Q: What does rev-vdW-DF2 give for a single Ag-for-Ta substitution 0.9 Å deep in the N-terminated ε-TaN(10-11) slab (remark: a host atom moved far off its site)?
A: The Ag z-coordinate relative to the top atoms of the clean slab (positive towards vacuum) is -0.86 Å, the off-centre displacement of the silver atom is 0.20 Å, the Ag–N nearest-neighbour distance is 2.32 Å, the Ag–Ta nearest-neighbour distance is 2.82 Å, the Bader charge on Ag is -0.02 e and the maximum atomic displacement d_max in the host is 1.24 Å.

Task: estimate the rev-vdW-DF2 result for substitutional Ag replacing one Si atom at a depth of 5.4 Å beneath the Si-terminated C49-TiSi2(021) surface (axes a < c < b) (remark: the real surface would probably be partly covered by its own adatoms).
Answer: Ag z-coordinate relative to the top atoms of the clean slab (positive towards vacuum) -5.47 Å, off-centre displacement of the silver atom 0.19 Å, Ag–Si nearest-neighbour distance 2.47 Å, Ag–Ti nearest-neighbour distance 2.67 Å, Bader charge on Ag -0.77 e and maximum atomic displacement d_max in the host 0.18 Å